Computed values

Q: What does r2SCAN+rVV10 give for the etch step (*Ge)3GeBr + Cl2(g) → (*Ge)2GeBrCl + *GeCl (Cl2 breaking the Ge-Ge back bond) on Ge(111) with one Br on each top Ge atom (in-plane supercell area: 1.25 nm2) (remark: other bonds change too)?
A: The zero-point vibrational energy correction to the reaction energy, separated reactants to product is -0.02 eV.

Q: What does r2SCAN+rVV10 give for the etch step (*N)(*O)2SiF + HF(g) + H2O(g) → (*N)(*O)SiF2 + *OH + H2O(g) (HF breaking the Si-O back bond, with H2O as the proton's relay) on non-crystalline Si2N2O with functional groups at areal densities of 1.7 nm⁻² (NH2), 3.4 nm⁻² (OH) and 3.4 nm⁻² (NH) (reacting Si (pre-reaction bonds Si–F 1.59, Si–O 1.62/1.62, Si–N 1.70 Å), 1.62 Å bond broken, 1.18 nm² slab cell) (remark: its edge-sharing tetrahedra may be unusually reactive; one patch of a glass that a learned potential made; one site of one small amorphous model; the surface is metastable, as it has a lower form)?
A: The zero-point energy correction to the reaction energy from separated reactants to separated products is 0.10 eV.